Computed values

formula & space group & system & method & result \\
\hline
niobium telluride (NbTe2) & P-6m2 & nanosheet, 3-layer-thick film & r2SCAN+D3(BJ) & mean nearest-neighbour distance 2.796 angstrom; vertical distance between the top and bottom atoms 17.34 angstrom; average layer-to-layer distance 6.842 angstrom \\
intermetallic TiCu3(100) slab & Pmmn & 4.3 Å slab & r2SCAN & mean nearest-neighbour distance 2.491 angstrom; film thickness (nucleus to nucleus) 2.734 angstrom; minimum distance between any two atoms 2.462 angstrom \\
barium thorium antimonide (BaThSb2) & R-3m & (11-20)-oriented surface, 11.5 Å slab & r2SCAN & mean nearest-neighbour distance 3.199 angstrom; film thickness (nucleus to nucleus) 9.461 angstrom; minimum distance between any two atoms 3.057 angstrom \\
Hf3ZrC2N2(11-20) slab & R3m & 8.1 Å slab & r2SCAN & mean nearest-neighbour distance 2.188 angstrom; film thickness (nucleus to nucleus) 6.486 angstrom; minimum distance between any two atoms 2.127 angstrom \\
intermetallic BaRhPt2Ga4(10-10) slab & R-3m & 4.9 Å slab & r2SCAN & mean nearest-neighbour distance 2.567 angstrom; film thickness (nucleus to nucleus) 5.181 angstrom; minimum distance between any two atoms 2.404 angstrom \\
potassium ruthenium bromide (K2RuBr6) & C2/m & (001)-oriented surface, 11.8 Å slab & HSE06 & mean nearest-neighbour distance 2.686 angstrom; film thickness (nucleus to nucleus) 9.534 angstrom; minimum distance between any two atoms 2.433 angstrom \\
HgZn4STe4(11-20) slab & R3m & 4.3 Å slab & HSE06 & mean nearest-neighbour distance 2.507 angstrom; film thickness (nucleus to nucleus) 3.010 angstrom; minimum distance between any two atoms 2.269 angstrom \\
NbVSi & Pnma & (001) surface, 3.9 Å film & r2SCAN & mean nearest-neighbour distance 2.512 angstrom; film thickness (nucleus to nucleus) 2.460 angstrom; minimum distance between any two atoms 2.470 angstrom \\
intermetallic Zr2RuPd(110) slab & P4/mmm & 4.6 Å slab & r2SCAN & mean nearest-neighbour distance 2.640 angstrom; film thickness (nucleus to nucleus) 2.327 angstrom; minimum distance between any two atoms 2.605 angstrom \\
barium manganese iron phosphide (BaMnFeP2) & I-4m2 & (100)-oriented surface, 5.7 Å slab & r2SCAN & mean nearest-neighbour distance 2.455 angstrom; film thickness (nucleus to nucleus) 4.095 angstrom; minimum distance between any two atoms 2.198 angstrom \\
V4Rh & C2/m & (001) surface, 7.9 Å film & r2SCAN & mean nearest-neighbour distance 2.450 angstrom; film thickness (nucleus to nucleus) 6.902 angstrom; minimum distance between any two atoms 2.374 angstrom \\
Mg4IrPtSi2 & P-6m2 & (11-20) surface, 8.4 Å film & r2SCAN & mean nearest-neighbour distance 2.559 angstrom; film thickness (nucleus to nucleus) 6.775 angstrom; minimum distance between any two atoms 2.290 angstrom \\
Sc5CN4(001) slab & I4/m & 9.0 Å slab & r2SCAN & mean nearest-neighbour distance 2.206 angstrom; film thickness (nucleus to nucleus) 6.821 angstrom; minimum distance between any two atoms 2.179 angstrom \\
intermetallic YZrBi(100) slab & P4/nmm & 10.8 Å slab & r2SCAN & mean nearest-neighbour distance 3.117 angstrom; film thickness (nucleus to nucleus) 9.050 angstrom; minimum distance between any two atoms 3.048 angstrom \\
platinum palladium silicide (PtPdSi2) & P21/m & (010)-oriented surface, 5.3 Å slab & r2SCAN & mean nearest-neighbour distance 2.383 angstrom; film thickness (nucleus to nucleus) 3.400 angstrom; minimum distance between any two atoms 2.357 angstrom \\
magnesium palladium arsenide (MgPd2As) & - & (001)-cut slab, thickness t ≈ 8 Å (ordered-cell indices), Cd substitution at the outermost Mg sites & PBEsol & mean nearest-neighbour distance 2.532 angstrom; vertical distance between the top and bottom atoms 7.292 angstrom; substituent–host nearest-neighbor distance in the film 2.791 angstrom \\